Computed values

With r2SCAN meta-GGA, we obtain for AlInGa2As3Sb (Amm2) a maximum distance from In to its first-shell neighbors of 2.708 Å. With HSE06 hybrid DFT, we obtain for Li2BaCaSb2 (P-3m1) a theoretical E_gap of 0.87 eV. Calculations on SrSe2 (C2/c) (fixed SrS2 cell) with DFT (PBEsol) (remark: doubtful: the gap is so narrow that the bands may be crossed or inverted) yield a theoretical E_gap of 0.10 eV. Calculations on Ag2BiGaSe4 (I-4) with DFT (PBEsol) (remark: without LO-TO splitting) yield a maximum zone-center phonon frequency (no LO-TO splitting) of 223 cm^-1. With PET-OMat-S (machine-learned potential), we obtain for Be2Si2PBi3 (C2) a mean atomic volume of 24.7 Å³ per atom. Calculations on AlInSSe2 (Cc) with r2SCAN meta-GGA yield an average electron effective mass of 0.24 mₑ. Calculations on LaPtIn3 (I4mm) ((001) biaxial strain, ε = +1%) with r2SCAN meta-GGA yield a frequency of the lowest Γ-point optical mode (negative values denote imaginary frequencies) of 29.25 cm^-1. Calculations on HfSn3O8 (I-42m) with HSE06 hybrid DFT (remark: doubtful: the cell and its end members may not have kept one structure) yield a mixing enthalpy with respect to P42/nmc HfO2 and P42/nmc SnO2 of -9.426 meV/atom.